DFT results

Ba2HfZrO6 [P4/mmm]
functional: MACE-MPA-0 (machine-learned potential)
elastic stiffness c44: 82.81 GPa
νH: 0.254
polycrystalline P-wave velocity: 6.265 km/s
transverse elastic wave velocity in the polycrystal: 3.599 km/s
θD from elastic constants: 481.0 K

CrW3O12 [P4/mmm, tetragonal]
functional: SevenNet-l3i5 (machine-learned potential)
elastic stiffness c44: 45.66 GPa
νH: 0.255
polycrystalline P-wave velocity: 6.950 km/s
transverse elastic wave velocity in the polycrystal: 3.984 km/s
θD from elastic constants: 545.5 K

GaInS3 [P63/mmc, hexagonal]
functional: MACE-MPA-0 (machine-learned potential)
elastic stiffness c44: 33.15 GPa

Ni5Fe [P-3m1, trigonal]
functional: EAM (force field)
elastic stiffness c44: 63.38 GPa

ZrMoCoSi2 [I-4m2]
functional: MACE-MPA-0 (machine-learned potential)
elastic stiffness c44: 57.29 GPa
νH: 0.383

fluorite-type Sn2Pt
functional: r²SCAN
elastic stiffness c44: 24.43 GPa
νH: 0.379
polycrystalline P-wave velocity: 3.671 km/s

Al2GaIn3N6 [P3m1, trigonal]
functional: PET-OMat-S (machine-learned potential)
elastic stiffness c44: 63.46 GPa

TaHfC2 [P4/mmm, tetragonal], in the VTaC2 lattice
functional: SevenNet-l3i5 (machine-learned potential)
elastic stiffness c44: 156.6 GPa